First-principles data

## V$_2$FeS$_4$ (No. 12)
r2SCAN results
largest atomic moment: 3.34 μB
magnetisation: 0.00 T
size of the spin polarisation at Fermi level: 100 %
lead of parallel spins over the best other order: -54 meV per magnetic atom

## Pd$_2$BaSb$_2$ (No. 129), (104) facet
r2SCAN results
surface energy: 0.72 J/m²

## Sn$_4$Fe$_2$LiNaO$_{12}$ (No. 5)
HSE06 results
calculated band gap: 3.49 eV

## LiAg3O2 (Ibam)
HSE06 results
calculated least direct gap: 1.84 eV

## CoFe$_3$ (No. 123), (111) facet
r2SCAN results
surface energy: 2.65 J/m²

## TiGeO$_4$ (No. 65)
r2SCAN results
volume: 9.9 Å³ per atom

## V$_3$GeN (No. 63)
r2SCAN results
formation energy: -0.80 eV per atom

## SnPd$_2$Ba (No. 62), no spin
r2SCAN results
density: 7.99 g/cm³
cohesive energy: 4.09 eV/atom
states at Fermi level: 0.467 per eV per atom

## Ca$_3$As$_2$P (No. 189)
HSE06 results
calculated band gap: 0.47 eV

## HoTiSi (P4/nmm)
r2SCAN results
remark: 4f moments left out
net magnetic moment: 0.16 μB per atom

## Zr2Nb2C3 (C2/m), (201) surface
r2SCAN results
surface energy: 2.36 J/m²

## Cr$_2$BaO$_4$ (No. 59)
derived from the RPA on the spins' coupling (on r2SCAN+U's orbitals) results
lead of the best antiparallel order over parallel spins by the RPA: 24 meV per magnetic atom

## CoVSi (No. 62)
PBEsol+DMFT at 600 K with a fixed double counting, paramagnetic results
paramagnet's gap by DMFT: 0.0 eV
mass enhancement by DMFT: 1.39
electronic heat capacity coefficient γ by DMFT, per formula unit: 3.8 mJ/(mol K²)
instantaneous local moment by DMFT: 1.915 μB
lasting local moment by DMFT: 0.28 μB

## Bi$_2$Ti$_6$P (No. 189)
r2SCAN results
net magnetic moment: 0.00 μB per atom

## Mo$_4$Lu$_2$O$_{15}$ (No. 14)
r2SCAN results
formation energy: -2.58 eV per atom

## RaBi2Mo4O16 (C2/c)
r2SCAN+rVV10 results
volume: 14.4 Å³ per atom